When MgO (Fm-3m) is measured, the formation enthalpy is -601.6 kJ/mol (298 K, microcrystal).
Task: estimate the r²SCAN+rVV10 result for MgO.
Answer: E_form -3.09 eV/atom

Task: estimate the PET-OMat-S (machine-learned potential) result for Sb4S3Te3 in C2/m (remark: doubtful: it includes the strain energy of another functional's geometry).
Answer: E_form -0.12 eV/atom

Q: What does SCAN give for Ru2CoNiSi8 in P2/m (remark: doubtful: it includes the strain energy of another functional's geometry)?
A: The E_form is -0.35 eV/atom.

Task: estimate the r2SCAN result for ordered RuGe0.75Sn0.25 in R3 (remark: doubtful: it includes the strain energy of another functional's geometry).
Answer: E_form -0.19 eV/atom

Q: What does optB88-vdW give for Sn4P3 in R-3m (remark: doubtful: it includes the strain energy of another functional's geometry)?
A: The E_form is -0.04 eV/atom.

Q: What does WC give for Ba2GaTaO6 in Fm-3m (remark: doubtful: it includes the strain energy of another functional's geometry)?
A: The E_form is -2.81 eV/atom.

Q: What does PET-OMat-S (machine-learned potential) give for CuSrH3 in Pm-3m?
A: The E_form is -0.32 eV/atom.

Task: estimate the PBEsol result for Ga3AsSb2 in I-4m2.
Answer: E_form -0.17 eV/atom

Task: estimate the PBEsol result for TiNbAl6 in C2/m (remark: doubtful: it includes the strain energy of another functional's geometry).
Answer: E_form -0.42 eV/atom

Task: estimate the PBEsol result for ordered Si0.5Sn0.5 in Fm-3m.
Answer: E_form 0.27 eV/atom

Q: What does PBE give for Ni6Pr6P17 in I-43m?
A: The E_form is -0.89 eV/atom.

Task: estimate the PET-OMAD-S (machine-learned potential) result for PbCdTe2 in P-4m2.
Answer: E_form -0.20 eV/atom

Q: What does rev-vdW-DF2 give for ordered W0.75Mo0.25S1.5Se0.5 in Imm2?
A: The E_form is -0.90 eV/atom.

Q: What does PET-OMAD-S (machine-learned potential) give for ordered TiS1.5Se0.5 in P3m1 (remark: doubtful: it includes the strain energy of another functional's geometry)?
A: The E_form is -1.31 eV/atom.

Task: estimate the PBEsol result for HfVSi2 in P21/m.
Answer: E_form -0.61 eV/atom

Task: estimate the MACE-MPA-0+D3(BJ) (machine-learned potential) result for Ti2HfO6 in I4/mmm.
Answer: E_form -3.23 eV/atom

Task: estimate the PBEsol result for TaAlO4 in P-4m2.
Answer: E_form -2.78 eV/atom

Experimentally, TiO (honquiite, Fm-3m) has a formation enthalpy of -542 kJ/mol (298.15 K).
Q: What does PBE give for ε-TiO?
A: The E_form is -2.63 eV/atom.

Task: estimate the PBEsol result for VThB4 in Cmmm.
Answer: E_form -0.71 eV/atom

Task: estimate the PBEsol result for PbCs2Se3 in C2/m.
Answer: E_form -0.76 eV/atom

Task: estimate the r2SCAN result for WP2 in Pa-3.
Answer: E_form 0.39 eV/atom

Task: estimate the PBEsol result for AuGaNI in R3m.
Answer: E_form 0.18 eV/atom

Q: What does PBE give for MoSi2C3 in P63mc (remark: doubtful: it includes the strain energy of another functional's geometry)?
A: The E_form is 0.09 eV/atom.

Q: What does PBEsol give for CaPd2As2 in I4/mmm (remark: doubtful: it includes the strain energy of another functional's geometry)?
A: The E_form is -0.74 eV/atom.

Q: What does r2SCAN give for Li2F3 in R-3c (remark: doubtful: it includes the strain energy of another functional's geometry)?
A: The E_form is -2.32 eV/atom.

Task: estimate the r²SCAN+rVV10 result for ordered GeTe0.5Se0.5 in Pmc21 (remark: doubtful: it includes the strain energy of another functional's geometry).
Answer: E_form -0.09 eV/atom

Q: What does r2SCAN give for AgW3 in P2/m (remark: doubtful: it includes the strain energy of another functional's geometry)?
A: The E_form is 0.52 eV/atom.

Q: What does MACE-MPA-0 (machine-learned potential) give for Sn2Fe3Cr3 in P-6m2?
A: The E_form is 0.20 eV/atom.

Q: What does PET-OMat-S+D3(BJ) (machine-learned potential) give for ordered Rb0.5K0.5LaTe2 in C2/m?
A: The E_form is -1.48 eV/atom.

Task: estimate the PBEsol result for a two-dimensional crystal of GeSb2Te4.
Answer: E_form -0.08 eV/atom

Task: estimate the PBEsol result for spinel CdAl2Se4.
Answer: E_form -0.77 eV/atom

Task: estimate the PBEsol result for ZnHgCdSe3 in P3m1.
Answer: E_form -0.46 eV/atom